Simulation summary

- (11-20)-oriented TaCo2Cu surface [#156], thickness t = 5.3 Å: PBEsol γ_surf 1.85 J/m^2